DFT results

Formula & Space group & Functional & Result \\
\hline
Ag2Cl6IrNa & R-3 & r²SCAN & splitting of the top two valence bands 0.03 eV \\
Au2Rb5Te & I4/mcm & r²SCAN & bare intraband plasma frequency ħω_p 1.45 eV; smallest principal Drude plasma energy ħω_p 1.19 eV; lowest plasmon frequency 0.83 eV; above-plasmon transparency window width 0.00 eV; solar absorptance of an opaque sample 79 %; daylight transmittance of a 10 nm film 83 % \\